| crystal | space group | method | remark | energy relative to the P3m1 phase [meV per atom] |
|---|---|---|---|---|
| Mg2SeTe | R3m | LDA | doubtful: it includes the strain energy of another functional's geometry | 3.90 |
| ordered ZnSe₀.₅Te₀.₅ | I4̄2d | r²SCAN+D4 | doubtful: it includes the strain energy of another functional's geometry | -22.03 |